Computed values

Neutral V_S in CaSO₄ (space group F4̄3m, no. 216) (24-atom host supercell, chemical potentials taken from the elemental phases) was studied in PW91 (remark: doubtful: it includes the strain energy of another functional's geometry), where its E_form equals 14.10 eV.

Within PBE, a neutral As-on-Ag antisite in SrAgNiAs2 (space group I-4m2) (under +2% of biaxial strain in the (001) plane, 25-atom cell, from the pure elements) (remark: doubtful: it includes the strain energy of another functional's geometry) is found to have an E_form of 1.01 eV.

the Ta₂O₅ (010) surface (space group Pmmn, no. 59) (19.5 Å thick film) was studied in PBEsol, where its calculated energy gap equals 0.89 eV. In the lab, bulk Ta2O5 (phase not stated) shows a band gap of 4.1 eV (approximate value).

Within PBEsol, O_F (next to 1 Co) in NaCoF₄ (space group Cmmm, no. 65) (12.5% O-doped) is found to have a total spin magnetic moment of the cell of 7 μB and a largest atomic spin magnetic moment of 2.725 μB.

the HfSnO₄ (010) surface (space group P2₁/m, no. 11) (5.2 Å thick film) was studied in PBE, where its ionisation energy equals 5.97 eV.

Ga_Al in Heusler VMn₂Al (space group Fm3̄m, no. 225) (12.5% Ga-doped) was studied in PBEsol (remark: doubtful), where its density of states within about 0.4 eV of the Fermi energy equals 0.692 states/eV per atom, its total spin magnetic moment of the cell equals 15.83 μB and its largest atomic spin magnetic moment equals 1.321 μB.

TiSiC₂ (space group R3m, no. 160) was studied in PW91, where its harmonic mean of the directional hole effective masses equals 1.412 m_e.

Neutral V_Ca in rock-salt CaSe (Se-rich case, periodic cell with 32 atoms) was studied in SevenNet-l3i5 (machine-learned potential), where its E_form equals 1.54 eV.